formula & space group & system & functional & remark & substitution energy [eV] \\
\hline
gold thallium sulfide (AuTlS2) & P4/mbm & Ag dopant on an Au site (Ag_{Au}), 1 in 8 & BLYP & doubtful: it includes the strain energy of another functional's geometry & 0.28 \\